DFT results

compound  space group  case  method  remark  result
Y3Zn2CdIn6  C2/m  -  HSE06  -  computed band gap 0.00 eV
Al3InSi2S2  C2  -  PET-MAD-S 1.6 (machine-learned potential)  -  volume 22.8 Å³ per atom
B2NP  I-42d  -  r²SCAN  -  hole mass (harmonic mean over directions) 0.817 m_e
ordered ScSe0.5Te0.5  R-3m  -  PBEsol  -  density of states within about 0.2 eV of the Fermi level 0.566 states/eV per atom; mean Fermi velocity 3.373 10⁵ m/s; shear modulus (Hill average) 37.28 GPa; Young's modulus (Hill average) 96.66 GPa; elastic constant C11 124.2 GPa; elastic constant C12 51.22 GPa
Li2LuO6I  R-3  pressurized to 8 GPa  r²SCAN  without LO-TO splitting  top optical phonon 801 cm⁻¹
KTlSr2Br6  R3  -  PBEsol  -  energy of formation -1.90 eV per atom
La3Zn3Si2Ge  R32  -  OFR2  -  volume 22.2 Å³ per atom
CuAu3I4  P-43m  -  r²SCAN  -  hole mass (harmonic mean over directions) 0.170 m_e; energy of mixing from CuI and AuI in the F-43m structure 2.950 meV/atom